A neutral Ta vacancy in TaSiCSn in Pmm2 (32-atom cell, from the pure elements) was studied in DFT-PBE, where its energy of formation equals 0.75 eV.
Within PET-OMAD-S (machine-learned potential), the neutral point defect V_Ge (next to 4 Si) in Si3Ge2Sn in Imm2 (vs. pure elements, 30 atoms/cell) is found to have an energy of formation of 1.05 eV.
Within DFT-PBEsol, the neutral point defect V_Mg (site 1 of 2) in ordered Mg0.75Zn0.25Se in R-3m (vs. pure elements, 32 atoms/cell) is found to have an energy of formation of 3.87 eV.
The neutral point defect V_Si in HfSiO4 (hafnium(IV) silicate) in Cmmm (vs. pure elements, 24 atoms/cell) was studied in RPBE (remark: doubtful: it includes the strain energy of another functional's geometry), where its energy of formation equals 11.32 eV.
The neutral point defect V_Si (next to 3 Ge and 1 Si) in ordered Si0.5Ge0.5 in Pmc2_1 (in the germanium-rich limit, using a cell of 24 atoms) was studied in DFT (LDA), where its energy of formation equals 2.77 eV.
A neutral Li vacancy (next to 4 Ag and 4 Li) in Li2AgAl in F-43m (32-atom cell, from the pure elements) was studied in SCAN (remark: doubtful: it includes the strain energy of another functional's geometry), where its energy of formation equals 1.44 eV.
Within PET-OMAD-S (machine-learned potential), the neutral point defect V_Ti (site 1 of 4) in Ti9WGe6 in Amm2 (vs. pure elements, 32 atoms/cell) is found to have an energy of formation of 2.70 eV.
The neutral point defect Ga_S in a sheet of GaS (gallium monosulfide) (in the sulfur-rich limit, using a cell of 36 atoms) was studied in DFT-PBE, where its energy of formation equals 4.82 eV.
Within MACE-MPA-0 (machine-learned potential), a neutral Ru vacancy (next to 4 Al, 3 Nb and 1 Ti) in TiNbRu4Al2 in R-3m (32-atom cell, from the pure elements) is found to have an energy of formation of 2.18 eV.
Within DFT-PBE, a neutral O vacancy (site 2 of 3) in Ta2O5 in C2/m (28-atom cell, O-rich) is found to have an energy of formation of 6.01 eV.
The neutral point defect V_O (site 2 of 4) in HfSi3O8 in C2 (vs. pure elements, 24 atoms/cell) was studied in DFT-PBE (remark: doubtful: it includes the strain energy of another functional's geometry), where its energy of formation equals 5.11 eV.
Within DFT (r2SCAN), the neutral point defect V_Mg (site 2 of 2) in Mg4GeSiO8 in P3m1 (vs. pure elements, 28 atoms/cell) is found to have an energy of formation of 11.11 eV.
The neutral point defect Co_Si (next to 2 Co and 2 Ni) in Co3NiSi8 in Cmmm (vs. pure elements, 24 atoms/cell) was studied in DFT-PBEsol, where its energy of formation equals 1.42 eV.
Within PET-MAD-S 1.6 (machine-learned potential), the neutral point defect V_In (next to 2 As and 2 P) in In6PAs4Sb in Pm (vs. pure elements, 24 atoms/cell) is found to have an energy of formation of 4.15 eV.
The neutral point defect V_N in nitratine (nitrate of soda) (vs. pure elements, 40 atoms/cell) was studied in DFT-PBEsol, where its energy of formation equals 3.04 eV.
The neutral point defect O_i in TaC (tantalum(IV) carbide) in I4/mmm (biaxially strained by -1.6% in the (001) plane, supercell of 32 atoms, carbon-rich) was studied in MACE-MPA-0 (machine-learned potential), where its energy of formation equals 2.94 eV.